First-principles data

Task: estimate the PBE0-D3(BJ)//ωB97X-D3(BJ) result for the gas-phase dissociative ionization e⁻ + CHF2OCH3 → CHF2OCH2⁺ + H + 2 e⁻ (parent molecule: difluoromethyl methyl ether).
Answer: thermodynamic threshold (T = 0 K) 11.93 eV

Q: What does a collision-limit estimate on CCSD(T)//PBE0-D3(BJ) give for the gas-phase reaction SnMe(NH2)3 → Sn(NH2)3 + Me (remark: not checked against measurements)?
A: The upper-bound log10 k(p→∞) at 200 °C, with k in s⁻¹ is -12.7, the upper-bound log10 k(p→∞) at 300 °C, with k in s⁻¹ is -7.3 and the upper-bound log10 k(p→∞) at 400 °C, with k in s⁻¹ is -3.6.

Task: estimate the rev-vdW-DF2//r2SCAN+rVV10 result for the reaction Br(g) → Br(surface) on (010) face of orthorhombic NiSi (Pnma, b shortest), initially bare, with bromine adsorbed at an areal density of 7.1 atoms nm⁻² (1.13 nm² surface cell) (remark: not checked against measurements; a rebuilt layer, which a real surface needn't reach; the starting surface has a lower form).
Answer: mean ΔE_rxn from zero up to this coverage -2.93 eV

Task: estimate the ωB97M-V//ωB97X-D3(BJ) result for a ligand-exchange intermediate for AlH(CH₃)₂(g) + AlCl₃(g) → AlH(CH₃)Cl(g) + Al(CH₃)Cl₂(g) (singlet state, old and new bonds both present) (remark: not checked against measurements).
Answer: H(298 K) − ΣH(free reactants, 298 K) -118.4 kJ mol⁻¹

Q: What does PBEsol on r2SCAN+rVV10 geometries give for a free-standing (001) slab of polar orthorhombic (Pca21) HfO₂ with 6 cation layers (polar axis [001], (1×2) surface cell of 52 Å² with 2 × (OH⁻ adsorbed on the P+ surface, H⁺ on the P− surface) and 2 Sc_Hf + 1 V_O, dopants at the slab center) (remark: not checked against measurements; sensitive to the arrangement of H; its sign can depend on which middle layer the dopants took)?
A: The vacuum-level step change ΔΔE_vac (doped minus undoped, positive minus negative side of the polarisation) is -1.37 eV.

Task: estimate the harmonic transition-state theory on RPBE//rev-vdW-DF2 result for CH₂* dissociation to CH* + H* on the NiAl(110) surface exposing both Al and Ni.
Answer: log10 of the forward rate constant in s⁻¹ at 200 °C 10.5, log10 of the forward rate constant in s⁻¹ at 300 °C 11.0, log10 of the forward rate constant in s⁻¹ at 400 °C 11.3 and log10 k_b (s⁻¹ per site, unit coverages) at 300 °C 7.8

Q: What does PBE0-D3(BJ) give for the gas-phase reaction BH2(NHtBu) → BH2 + NHtBu (remark: not checked against measurements)?
A: The bond dissociation enthalpy at 298 K is 561.7 kJ mol⁻¹ and the molar reaction entropy Δ_rS_m at 298 K and 1 bar is 179 J/(mol K).

Task: estimate the PBE0-D3(BJ)/SMD//B3LYP-D4 result for the aqueous scission of the boron–nitrogen bond in B(OH)₂-NHSiH₃ (a molecular model for SiBN) by HF in the presence of H₃O⁺ (microsolvated by 3 additional H2O, c(preassociated etchant) = 1 mol/L, associative path) (remark: this method missed its lab check).
Answer: ΔG_RC relative to isolated reactants (T = 25 °C) 27.0 kJ mol⁻¹, ΔG at 25 °C from the separated reactants to the first transition state (B–F bond formation with hydrogen transfer) 41.0 kJ mol⁻¹, Gibbs energy of the addition intermediate at 25 °C measured from the isolated reactants -14.5 kJ mol⁻¹, relative free energy of TS2 at 25 °C (B-N cleavage, separated reactants taken as zero) 15.3 kJ mol⁻¹ and ΔG(separated reactants → product complex) at 25 °C -31.6 kJ mol⁻¹

Q: What does r2SCAN+rVV10 give for an isolated ZnO(101̄0) slab of 6 cation planes built from the P6_3mc wurtzite phase ((2×1) surface cell of 34 Å², 3 H₂O adsorbed per side) (remark: not checked against measurements)?
A: The interlayer spacing between cation layers 1 and 2 (numbered from the surface, averaged over both faces) is 2.806 Å, the interlayer spacing between cation layers 2 and 3 (numbered from the surface, averaged over both faces) is 2.799 Å and the interlayer spacing between cation layers 3 and 4 (numbered from the surface, averaged over both faces) is 2.799 Å.

Task: estimate the HSE06 on r2SCAN geometries result for an O atom (bonded to 1 Ga and 2 Zn; to 1 Ga and 3 Zn without the defect; 3.02 Å from the defect) at an O vacancy holding one H (charge +1; as H on metal; the missing O was bonded to 1 Ga and 3 Zn; nearest metals Ga at 1.9 Å, Zn at 2.1 Å, Zn at 2.7 Å, Zn at 3.3 Å and Zn at 3.4 Å) in underdense amorphous InGaZnO₄ of density 5.53 g/cm³ (remark: such values missed their lab check; a learned potential made the glass).
Answer: C_Q(¹⁷O) 3.80 MHz

Q: What does DD-RSH-CAM give for In on B's site in cubic BAs (F-43m) (remark: this charge state isn't settled)?
A: The closest indium–arsenic distance, charge state +1 is 2.38 Å and the off-centre displacement of the In atom at charge +1 is 0.06 Å.

Q: What does r²SCAN give for a Ge dangling bond (backed by three Ge) with added H near the interface of nitrided GeO2 on Ge(001) (0.9 Å into the Ge from interface 2) (remark: one site in one model; shallow levels aren't counted; a lower structure may be missing)?
A: The charge state of lowest formation energy over the whole Ge band gap is 0.00 e.

Q: What does PBEsol give for rutile TiO2 with 1 Al for Ti and 1 interstitial H in 8 formula units (lowest arrangement found, (101) film clamped to the lattice of SnO2, space group P1) (remark: not checked against measurements; for one orientation of the dopants)?
A: The lowest zone-center optical phonon frequency of the 25-atom cell without LO-TO splitting is 51 cm-1 and the maximum optical phonon frequency at Γ (25-atom cell, LO–TO splitting neglected) is 3394 cm-1.

Q: What does HSE06 on r2SCAN geometries give for an O atom (bonded to 1 In and 3 Zn; to 2 In and 2 Zn without the defect; 3.04 Å from the defect) at interstitial H (charge -1; as a hydroxyl; nearest metals Zn at 2.4 Å, In at 2.5 Å, In at 2.6 Å, In at 2.9 Å and In at 3.1 Å) in amorphous In-Ga-Zn-O (In:Ga:Zn = 5:1:3) (remark: such values missed their lab check; a learned potential made the glass; it may ionize in a larger cell; metals trap two of the electrons, and in HSE06 such forms are almost never as stable as charge +1; includes a lasting rearrangement of the glass)?
A: The C_Q(¹⁷O) is 2.32 MHz.

Q: What does r2SCAN on r2SCAN+rVV10 geometries give for reacted MoCl5 (split into Cl4Mo (on Mo and O) and Cl (on Mo)) on Mo(110), with half a layer of O in threefold hollows (2×1) (coverage 0.89 per nm²) (remark: other products may be lower)?
A: The work function Φ of the adsorbate/substrate system is 5.85 eV.

Q: What does r2SCAN+rVV10 on r2SCAN geometries give for an extra Co atom in hydrogenated amorphous silicon carbonitride (SiCN:H) with 39% H (charge -1, Fermi level at mid-gap, mean over cells' lowest sites) (remark: not checked against measurements; the glass is a bond-switching model)?
A: The solution energy relative to bulk Co is 2.37 eV and the dissolution energy with respect to a free Co atom is -2.52 eV.